formula & symmetry & case & theory & remark & surface energy [J/m2] \\
\hline
SrLaNiO4 & I4mm & (100) surface, 3.8 Å film & MACE-MPA-0 (machine-learned potential) & - & 0.9 \\
Li$_{6}$S$_{2}$Se (101) & #139 & 4.0 Å thick layer & DFT-PBEsol & - & 0.5 \\
Y2Hf2N3 & C2/m & (001) surface, 5.5 Å film & DFT (LDA) & doubtful: it includes the strain energy of another functional's geometry & 2.2 \\
Cu$_{2}$CdGeSTe$_{3}$ (010) & #8 & 12.7 Å thick layer & BEEF-vdW & doubtful: it includes the strain energy of another functional's geometry & 0.4 \\
MnNi$_{5}$ (10$\bar{1}$0) & #189 & 11.1 Å thick layer & DFT-HSE06 & doubtful: it includes the strain energy of another functional's geometry & 1.6 \\
CaZr$_{5}$N$_{6}$ (010) & #12 & 14.6 Å thick layer & r²SCAN+SOC & doubtful: it includes the strain energy of another functional's geometry & 3.2 \\
Sc$_{3}$Te$_{2}$Se$_{2}$ (110) & #12 & 7.4 Å thick layer & MACE-MPA-0 (machine-learned potential) & - & 0.5 \\
Hf$_{2}$PdGe$_{2}$ (100) & #127 & 13.1 Å thick layer & DFT (LDA) & doubtful: it includes the strain energy of another functional's geometry & 2.1 \\
AgIn$_{4}$ (001) & #87 & 7.3 Å thick layer & DFT-r2SCAN & doubtful: the cell's symmetry or starting geometry may have kept it from a lower structure & 0.3 \\
Rh$_{3}$Ga (111) & #221 & 13.1 Å thick layer & PET-OMat-S (machine-learned potential) & - & 1.5 \\
Be$_{4}$CdTe$_{5}$ (100) & #119 & 8.1 Å thick layer & N12 & doubtful: it includes the strain energy of another functional's geometry & 0.3 \\
Ga$_{4}$AlAsSb$_{4}$ (010) & #8 & 4.3 Å thick layer & DFT-HSE06 & - & 0.4 \\
KSnF$_{3}$ (potassium trifluorostannate(II)) & #148 & (10$\bar{1}$1)-oriented surface, 5.3 Å thick layer & DFT-HSE06 & - & 0.2 \\
V$_{5}$Mn$_{6}$Si (010) & #65 & 18.0 Å thick layer & PET-OMat-S (machine-learned potential) & - & 3.0 \\
anti-PbCl2-type cesium sulfide (110) & - & 13.5 Å thick layer & rev-vdW-DF2 & doubtful: it includes the strain energy of another functional's geometry & 0.3 \\
Sr$_{2}$AgGe$_{2}$ (010) & #12 & 9.3 Å thick layer & MACE-MPA-0 (machine-learned potential) & - & 0.7 \\
Pt$_{6}$Ag$_{5}$ (100) & #12 & 22.1 Å thick layer & DFT-PBEsol & - & 2.0 \\
Pd2Te3 & P-3m1 & (10-10) surface, 7.1 Å film & DFT-HSE06 & doubtful: it includes the strain energy of another functional's geometry & 0.2 \\
Sc$_{6}$SeS$_{5}$ (010) & #12 & 16.5 Å thick layer & SG4 & doubtful: it includes the strain energy of another functional's geometry & 1.2 \\
Pb$_{2}$SO$_{4}$F$_{2}$ (001) & #15 & 12.3 Å thick layer & DFT-r2SCAN & - & 0.3 \\
LaRuSn$_{3}$ (100) & #107 & 7.1 Å thick layer & r²SCAN+SOC & - & 1.0 \\
BaCu$_{2}$Se$_{2}$ (11$\bar{2}$0) & #164 & 10.4 Å thick layer & MS-B86bl & doubtful: it includes the strain energy of another functional's geometry & 0.2 \\
LaRu2NiGa4 & R-3m & (10-10) surface, 6.0 Å film & r²SCAN+rVV10 & doubtful: it includes the strain energy of another functional's geometry & 1.9 \\
Cs$_{3}$PtO$_{4}$ (100) & #139 & 10.1 Å thick layer & DFT-r2SCAN & - & 0.5 \\